Calculated properties

rhombohedral LaAlO3 (space group No. 167), Hf–vacancy complex (Hf_Al–Vac_Al), ground-state configuration in each charge state
functional: r²SCAN
remark: rough, as the host's stress is far from linear; not checked against measurements
lowest of the three principal elastic dipole components, charge -2, Fermi level pinned to the VBM (positive = lattice dilation): 27.8 eV
intermediate principal double-force moment of the defect (elastic dipole, positive = expansive), charge -2, Fermi level at the top of the valence band: 28.7 eV
P_1 in the -2 charge state for E_F = E_v (elastic dipole principal values ordered P_1 ≥ P_2 ≥ P_3, positive for dilatation of the crystal): 30.8 eV

slab model of the orthorhombic Pca21 Hf0.5Zr0.5O2 (001) surface (free-standing, 6 cation layers), P along c, Hf and Zr in alternate planes, 1×2 periodicity, 2 OH⁻ on the positive polar surface and 2 H⁺ on the negative polar surface, doping 1 Ba_Hf and 1 V_O per 53 Å², dopant sites in the top cation layer of the positive polar surface
functional: r²SCAN+rVV10
remark: not checked against measurements; includes a lasting rearrangement of the host
mean effective coordination number (ECoN) of Ba: 7.3
average nearest-neighbor bond length of Ba: 2.781 angstrom
average Bader effective charge of Ba: 1.64 e
d_min(Ba–V_O): 1.49 angstrom
change in bond vectors far from the dopant atoms (mean): 0.01 angstrom

clean α-Al2O3(1-102) slab, C atom (bonded to 3 H and C) of intact adsorbed acetic acid, 0.82 nm⁻² coverage
functional: PBEsol ΔSCF on r²SCAN+rVV10 geometries
remark: not checked against measurements; at best metastable, as a reacted form is lower
C 1s CLS vs. the C site with 3 H and one C as bonded neighbors in gas-phase AcOH: -1.10 eV

C (space group No. 227), Al–O complex (Al_C–O_C), charge 0, spin 1/2, about Cs symmetry, nucleus: C with 4 C at 1.50 to 1.55 Å, 1.5 Å from the atom with the most spin
functional: r²SCAN on HSE06 geometries
spin-up minus spin-down electron count in the atom's Voronoi cell: -0.011 electrons

HfCl3 + GeH3Cl abstraction channel of the gas-phase HfCl4 + GeH3 reaction
functional: transition-state theory with Eckart tunneling on CCSD(T)//ωB97X-D3(BJ)
remark: not checked against measurements; a lower saddle may exist; strong spin-orbit coupling is left out; its basis overbinds saddles with such heavy atoms, so the barrier is probably too low
log10 of the high-pressure-limit rate constant (cm³ molecule⁻¹ s⁻¹) at 100 °C: -23.4
log10 of the high-pressure-limit rate constant (cm³ molecule⁻¹ s⁻¹) at 200 °C: -21.3
log10 of the high-pressure-limit rate constant (cm³ molecule⁻¹ s⁻¹) at 300 °C: -19.8
log10 of the high-pressure-limit rate constant (cm³ molecule⁻¹ s⁻¹) at 400 °C: -18.8

bis(ethylcyclopentadienyl)ruthenium(II) on the clean Cu(100) surface, molecularly adsorbed at 0.99 per nm²
functional: r²SCAN+rVV10
remark: partly dissociated, with a bond stretched by over 18%
substrate deformation energy E_def,sub: 0.14 eV
ΔE_def of the adsorbate: 5.68 eV
interaction energy between the distorted adsorbate and distorted surface: -7.02 eV
adsorption energy contribution from nonlocal vdW correlation: -1.20 eV

molybdenum deposition via Mo(CH2CHCHCH2)3(g) + 3 H2(g) → Mo(s) + 6 C2H4(g)
functional: optB88-vdW//rev-vdW-DF2
remark: this method missed its lab check, putting depositions too far uphill
ZPE-uncorrected reaction energy (electronic energies only): 0.11 eV
free energy change of the reaction at 200 °C, 1 bar of each gas: -1.90 eV
free energy change of the reaction at 300 °C, 1 bar of each gas: -2.37 eV
free energy change of the reaction at 400 °C, 1 bar of each gas: -2.83 eV

non-crystalline In-Ga oxide of metal composition In:Ga = 1:5, O atom (bonded to 3 Ga; 3.39 Å from the defect) at interstitial H (charge -1; as a hydroxyl; nearest metals Ga at 2.5 Å, Ga at 2.5 Å, Ga at 2.6 Å, Ga at 2.6 Å and Ga at 3.0 Å)
functional: HSE06 on r²SCAN geometries
remark: such values missed their lab check; a learned potential made the glass; metals trap two of the electrons, and in HSE06 such forms are almost never as stable as charge +1
¹⁷O quadrupolar coupling constant C_Q: 6.25 MHz

Y/Ta co-substituted Pca2₁ Hf0.5Zr0.5O2 (Y on 6.25% of cation sites, Ta on 6.25% of cation sites), polar-phase (001) in-plane lattice, ε_∥ = 0%, this phase in its lowest-energy epitaxial orientation, single quasirandom Hf14Zr14Y2Ta2O64 supercell
functional: PBEsol
remark: not checked against measurements
pseudocubic lattice parameter, shortest axis: 5.044 angstrom
second-longest pseudocubic lattice parameter: 5.066 angstrom
longest cell edge in the pseudocubic setting: 5.247 angstrom

TiSi2 (space group No. 63), I_i diffusion, stable site: I in place of Si, Si pushed out, slowest path, the [010] direction
functional: r²SCAN + harmonic transition-state theory
remark: not checked against measurements; the lowest interstitial has a host atom off its site, which may take a high barrier to reach; the small cell strains the interstitial, raising its energy; the small cell strains the saddle, raising its energy; a lower path may have been missed; most of the impurity would be trapped at vacancies, so a measured diffusivity would be lower; reaching this path from the most stable site may cost more
log₁₀[D(100 °C)/(m² s⁻¹)]: -51.2
log₁₀[D(400 °C)/(m² s⁻¹)]: -31.2
log₁₀[D(800 °C)/(m² s⁻¹)]: -21.9
diffusion E_a (local Arrhenius slope, 400 °C): 3.32 eV
log₁₀ of the diffusivity prefactor in m²/s at 400 °C: -6.4

CoSi2 (space group No. 225), (111) cleavage through a layer of substitutional Si on Co sites, fluorite-type structure, 2.05 Si per nm² or 1 per 4 primitive cells of the plane, neutral cell, cut between atomic planes 1.53 Å apart, with Si outermost on both sides, with Si on the relaxed surface after cleaving
functional: r²SCAN
net Bader charge of silicon: -0.49 e
nearest-neighbor Si-Si distance: 2.378 angstrom
Si height above the topmost host atom: -0.34 angstrom

non-crystalline In-Zn oxide of metal composition In:Zn = 5:1, In atom (neighbours O at 2.10, 2.16, 2.19 and 2.20 Å; nearest metal In at 3.16 Å; 1.99 Å from the defect) with the most spin in its sphere at an O vacancy with one H 2.6 Å away (charge 0; as H on metal; the missing O was bonded to 3 In; the metals nearest to the vacant site are In at 2.0 Å, In at 2.1 Å, In at 2.3 Å, Zn at 3.3 Å and Zn at 3.3 Å)
functional: LAK on r²SCAN geometries
remark: not checked against measurements; a learned potential made the glass; it may ionize in a larger cell; the isotropic part lacks core polarization; this form is never the stable one in HSE06
isotropic hyperfine parameter a for In-115: 3558 MHz
principal hyperfine parameter A_ii of ¹¹⁵In (smallest in magnitude): 3475 MHz
¹¹⁵In hyperfine interaction along the principal axis of second-strongest coupling: 3481 MHz
¹¹⁵In HFCC (largest-magnitude principal component): 3717 MHz

reaction Rh(cyclo[CCH2CH2CHCHCH2CH2CH])(EtCp)* → Rh(EtCp)* + cyclo[CCH2CH2CHCHCH2CH2CH]* on Rh(100)
functional: harmonic transition-state theory on rev-vdW-DF2
remark: this method missed its lab check on barriers; an adsorbate's ring lies on the surface, and has nearly left its metal; a much lower path may exist; DFT didn't follow the whole path; the saddle is mainly another motion than the bond's breaking
log10(k_f/s⁻¹) at 200 °C: -4.6
log10(k_f/s⁻¹) at 300 °C: -1.5
log10(k_f/s⁻¹) at 400 °C: 0.7

polar orthorhombic (Pca21) Hf0.75Zr0.25O2 with Ca on 6.25% of the cation sites and compensating vacancies on 3.12% of the O sites, stress-free, one quasi-random Hf23Zr7Ca2O62 cell
functional: r²SCAN+rVV10
effective coordination number of oxygen: 3.4
average length of bonds to O: 2.132 angstrom

amorphous SiO2 with an OH coverage of 4.1 nm⁻², etch step (*O)3Si(OH) + HF(g) + HF(g) → (*O)3SiF + HF(g) + H2O(g) (HF replacing OH, with a second HF as the proton's relay), at one SiO₄ unit with initial-state Si–O distances of 1.59, 1.61, 1.64 and 1.65 Å, lateral cell area 1.45 nm²
functional: ωB97M-V//r²SCAN+rVV10
remark: r2SCAN+rVV10 missed its lab check on barriers; one patch of a glass that a learned potential made; one site of one small amorphous model; the surface is metastable, as it has a lower form
activation barrier relative to the adsorbed state: 1.23 eV
E_TS − E_separated reactants: -0.04 eV
E_TS − E_products(ads): 0.88 eV
effective barrier including desorption, defined as the largest rise from any state to a later state: 1.23 eV

β-Si3N4(0001) with 6.0 NH2 and 6.0 NH per nm², reaction N-H* + CoCp(CO)2 → N-Co(CO)2* + CpH (first ligand exchange), 1.50 nm² cell
functional: HSE06-D3(BJ)//r²SCAN+rVV10
remark: not checked against measurements
adsorption energy before reaction (negative if bound): -0.58 eV
reaction energy from separated reactants to separated products: 1.67 eV
reaction energy at the most stable site found, from separated reactants to separated products: 0.62 eV
pre-desorption reaction energy, from separated reactants to adsorbed products: 1.42 eV
desorption energy of the gas-phase product: 0.25 eV